DFT results

formula, space group, theory, density of electronic states g(E) within roughly 0.4 eV on either side of the Fermi level [states/eV per atom]
LaTa₆Sn₆, P6/mmm, PBEsol, 0.383